Calculated properties

When Na2SnPbI6 (P4/mmm) is calculated with GW (G₀W₀@PBE), the theoretical smallest direct gap is 0.985 eV.